Simulation summary

Q: What does r2SCAN meta-GGA give for a (2-1-12)-oriented surface of SrCo2F6 in P-31m?
A: The surface energy is 0.6 J/m².

Task: estimate the r2SCAN meta-GGA result for a (110)-oriented surface of Ni3B in Pnma (no spin).
Answer: surface energy 2.6 J/m²